Crystal & Symmetry & Case & Functional & Remark & Result & observed \\
\hline
AgCuAl$_2$Te$_4$(100) surface & I$\bar{4}$2m & 12.1 Å slab & HSE06 & - & calculated band gap 1.38 eV & - \\
Sc2N & R-3m & neutral N vacancy (site 1 of 2), 24-atom cell, N-rich & HSE06 & doubtful: it includes the strain energy of another functional's geometry & formation enthalpy 4.79 eV & - \\
PrAgPb & P63mc & - & MS1 & not the ground state & formation energy from the elements -0.72 eV per atom & - \\
Si5CGe4 & Cm & (010) surface, 3.7 Å film & LDA & - & E$_{vac}$ − E$_{VBM}$ 5.17 eV & - \\
SrHOBr(010) surface & C2/m & 4.2 Å slab & HISS & - & calculated lowest direct band-gap energy E$_{dir}$ 6.201 eV & - \\
CaPt$_2$AlGe & P4/nmm & lead incorporated on the aluminum sublattice (Pb$_\text{Al}$), 10% Pb substitution & r²SCAN & - & a 4.207 Å; cell parameter along the c axis 10.65 Å; average bond length at the dopant site (4 nearest neighbors) 2.718 Å; relative change in volume per atom 1.464 % & - \\
La2Y2PtCu3 & Pmm2 & - & PBEsol & - & formation energy from the elements -0.42 eV per atom & - \\
Pd$_3$Cu$_2$Au$_3$ & Amm2 & - & EAM (force field) & - & volume 14.9 Å³ per atom & - \\
CsCrSe$_2$ & R$\bar{3}$m & - & HSE06 & - & m$_h$* (harmonic average over directions) 0.571 m_0; max. atomic spin moment m$_s$ 3.251 Bohr magnetons & - \\
CoAl$_7$ & P2/m & gallium incorporated on the aluminum sublattice (Ga$_\text{Al}$) (site 2 of 5), 1 in every 28 substituted & PBEsol & - & substitutional energy -0.01 eV & - \\
Pb2SnSeTe2 & P1 & - & SCAN+rVV10 & - & calculated widest DOS gap near the Fermi level E$_F$ 0.374 eV; calculated gap between the highest occupied and lowest unoccupied levels 0.374 eV & - \\
tetragonal CePdAl$_3$(100) surface & - & 8.5 Å slab & r²SCAN+D3(BJ) & - & surface energy γ 1.72 J/m2 & - \\
GeBi$_2$Te$_4$ & R$\bar{3}$m & - & DD-r²SCANH & - & calculated widest DOS gap near the Fermi level E$_F$ 0.929 eV; calculated gap between the highest occupied and lowest unoccupied levels 0.929 eV & optical gap 0.23 eV (298 K) \\
Nb8V2Mo & C2/m & (100) surface, 15.1 Å film & HSE06 & doubtful: it includes the strain energy of another functional's geometry & surface energy γ 2.72 J/m2 & - \\
SrZn11 & I41/amd & Ga substituting for Zn (site 3 of 3), 1 in 22 & PET-OMat-S (machine-learned potential) & - & substitutional energy 0.06 eV & - \\
ZnSiSbAs & I2$_1$2$_1$2$_1$ & - & PET-OMAD-S (machine-learned potential) & - & polycrystalline shear modulus in the Voigt-Reuss-Hill approximation 34.74 GPa; E$_{Hill}$ 87.70 GPa; highest zone-center phonon frequency of the computed cell 360.3 cm^-1; ν$_H$ 0.262; longitudinal sound velocity v$_l$ (polycrystalline) 4.648 km/s; transverse sound velocity v$_t$ of the polycrystalline aggregate 2.639 km/s & - \\